According to HSE, monoclinic In4GaBAs6 (Pm) (remark: doubtful: it includes the strain energy of another functional's geometry) has an enthalpy of mixing ΔH_mix from the Pm end members In5BAs6 and Ga5BAs6 of 12.80 meV atom⁻¹.